## Pb₄S₃Se [P1̄]
r2SCAN+rVV10 results
calculated widest gap near the Fermi level: 0.562 eV
calculated gap between filled and empty levels: 0.562 eV